When Ba4Sr3MgSn4 (Pm, no. 6) is calculated with DFT (r2SCAN), the formation enthalpy is -0.74 eV atom⁻¹. When Cs4Pb2Cl4IBr3 (Amm2, no. 38) is calculated with hybrid DFT (HSE06) (remark: doubtful: it includes the strain energy of another functional's geometry), the formation enthalpy is -1.66 eV atom⁻¹. When InCuFe2S4 (I-42m) is calculated with OFR2 (remark: doubtful: it includes the strain energy of another functional's geometry), the formation enthalpy is -0.47 eV atom⁻¹. When MgHg3Se3Te (P3m1, no. 156) is calculated with DFT (r2SCAN), the formation enthalpy is -0.51 eV atom⁻¹. When TaNb2Ru8Co (Cm, no. 8) is calculated with MACE-MPA-0 (machine-learned potential), the formation enthalpy is -0.14 eV atom⁻¹. When LaZrNO2 (Imma, no. 74) is calculated with MACE-MPA-0+D3(BJ) (machine-learned potential), the formation enthalpy is -2.91 eV atom⁻¹. When PdCu2Li2 (R-3m) is calculated with DFT (LDA), the formation enthalpy is -0.18 eV atom⁻¹. When TaAl2 (Pnma) is calculated with OFR2 (remark: doubtful: it includes the strain energy of another functional's geometry), the formation enthalpy is -0.29 eV atom⁻¹. When SrHfP2O8 (P-3) is calculated with DFT-PBEsol, the formation enthalpy is -2.94 eV atom⁻¹. When Sc2Rh4ZnIn (R-3m) is calculated with r2SCAN+rVV10, the formation enthalpy is -0.88 eV atom⁻¹. We ran hybrid DFT (HSE06) on Sr2AgAuBi2 (P-4m2, no. 115) and found that its formation enthalpy is -0.70 eV atom⁻¹. When TaTe2 (P63/mmc, no. 194) is calculated with DFT (r2SCAN) (remark: doubtful: it includes the strain energy of another functional's geometry), the formation enthalpy is -0.39 eV atom⁻¹. We ran hybrid DFT (HSE06) on CsKZnPb (Ama2, no. 40) and found that its formation enthalpy is -0.15 eV atom⁻¹. We ran MS0 on Ba2GaSnP (P21/m) (remark: doubtful: it includes the strain energy of another functional's geometry) and found that its formation enthalpy is -0.85 eV atom⁻¹. When CaHf2Pt3 (P4/mmm) is calculated with vdW-DF2 (remark: doubtful: it includes the strain energy of another functional's geometry), the formation enthalpy is -1.06 eV atom⁻¹. When VPtS3Se (P3m1, no. 156) (ferromagnetic) is calculated with RPA@PBEsol (remark: doubtful: it includes the strain energy of another functional's geometry), the formation enthalpy is -0.66 eV atom⁻¹.